Simulation summary

Task: estimate the HSE06 ΔSCF on r²SCAN+rVV10 geometries result for an Al atom (bonded to 3 C, and to N of the surface) of intact adsorbed AlMe3 on bare β-Si3N4(0001) (coverage 0.67 per nm²) (remark: its lab check passed, but had no case like this; the surface is metastable, as it has a lower form; its calibration, in a metal, may not carry over; at best metastable, as a reacted form is lower).
Answer: EB(Al 2p3/2) (adsorbate-free surface E_vac = 0, calibrated to one experimental line) 81.08 eV

Task: estimate the scalar-relativistic LDA result for an isolated neutral Be–Ni atom pair (lowest state identified, atoms colliding head-on, vs. initial relative kinetic energy) (remark: not checked against measurements).
Answer: minimum approach distance at an energy of 1000 eV 0.2913 angstrom and minimum approach distance at an energy of 3000 eV 0.1769 angstrom